According to DFT (PBE), TaNbCN (#8) (Cm chemical order, 62% hetero-pairs) has a density of 11.07 g/cm³, a mean distance to the nearest neighbour of 2.232 Å, a lattice constant a of 6.017 Å, a lattice constant b of 11.49 Å, a lattice constant c of 6.008 Å and a β of the conventional cell of 120.0 °.
According to DFT (LDA), LiPdGa2 (#225) (at a pressure of 10 GPa) has a density of states within about 0.2 eV of the Fermi level of 0.206 states/eV per atom and a mean Fermi velocity of 11.05 10⁵ m/s.
According to DFT (PBE), Cd3B2Pb3C2 (#187) (fixed Cd3B2Sn3C2 cell) has a mean distance to the nearest neighbour of 2.351 Å and a mean distance from the Pb site to its first shell of neighbours of 2.414 Å.
According to rev-vdW-DF2, CuBr2 (#164) has a lowest optical phonon at the zone centre (negative if imaginary) of 48.54 cm⁻¹.
According to MS2, Li2TaNbO6 (#148) (uniaxial [0001] strain of +1.5%) (remark: doubtful) has a hole mass (harmonic mean over directions) of 1.855 m_e.
According to revTPSS, Sc2Ge2Se5 (#164) has a hole mass (harmonic mean over directions) of 0.543 m_e.
According to PBE+U, FeV3O6F2 (Amm2) has a largest spin moment on one atom of 4.340 μB.
According to DFT (LDA), Li4NiPdAs4 (#12) (+0.5% (001) biaxial strain) has a volume of 16.7 Å³/atom.
According to DFT (LDA), Cd6S2Se3Te (#156) has an energy of formation of -0.54 eV/atom.
At the PET-MAD-S 1.6 (machine-learned potential) level, NbW3 (#40) shows a volume of 16.7 Å³/atom.
According to DFT (PBEsol), Ta2O5 (#25) has a mean electron mass of 0.55 m_e.
According to DFT (PBEsol), Pb3Si5 (Amm2) has a density of 5.960 g/cm³, a mean distance to the nearest neighbour of 2.489 Å, a lattice constant a of 4.234 Å, a lattice constant b of 8.134 Å, a lattice constant c of 12.33 Å and a mean distance from the Pb site to its 4 nearest neighbours of 2.723 Å.
At the DFT (r2SCAN) level, FeB-type TiSi (Pnma) shows a density of states within about 0.2 eV of the Fermi level of 0.281 states/eV per atom.
According to DFT (PBE), ordered Hf0.6Ti0.4N (#166) (-2.4% (0001) biaxial strain) has a calculated band gap of 0.00 eV.
According to DFT (r2SCAN), wurtzite AlSb (P63mc) (-2.25% uniaxial strain along [0001]) has an energy relative to the unstrained cell of 5.277 meV/atom and a uniaxial stress, positive in tension of -2.532 GPa.
At the PET-OMat-S (machine-learned potential) level, Mn6AlBSb (#174) shows a lowest optical phonon at the zone centre (negative if imaginary) of 98.57 cm⁻¹.
At the MACE-MPA-0 (machine-learned potential) level, BaCaZn2Ge2 (P-6m2) shows an elastic constant C44 of 22.90 GPa.
At the DFT (PBEsol) level, BeCd3S2Se2 (#156) (-0.5% (11-20) biaxial strain) shows a volume of 23.5 Å³/atom.
At the SevenNet-l3i5 (machine-learned potential) level, TiTaCo6 (#123) (uniaxial [100] strain of +3.6%) shows an energy relative to the unstrained cell of 5.403 meV/atom and a uniaxial stress, positive in tension of 4.232 GPa.
At the PET-OMat-S (machine-learned potential) level, HfMo2N3 (#187) shows a volume of 10.7 Å³/atom.
At the DFT (r2SCAN) level, SrAl2TiO6 (#155) shows a mean electron mass of 1.51 m_e.
According to vdW-DF2, NaLiMn2S4 (#25) (+0.5% (001) biaxial strain) (remark: not the ground state) has a density of states within about 0.2 eV of the Fermi level of 0.416 states/eV per atom, a spin polarisation near the Fermi level of 79.68 % and a largest spin moment on one atom of 3.856 μB.
At the PET-OMat-S (machine-learned potential) level, zinc-blende ZnS (F-43m) shows an energy relative to the R3m structure of -0.93 meV/atom.
According to DFT (PBE), Ba2RuSnO6 (#225) has a density of 6.964 g/cm³, a mean distance to the nearest neighbour of 2.217 Å, a lattice constant a of 8.258 Å and a mean distance from the Ba site to its 8 nearest neighbours of 2.920 Å.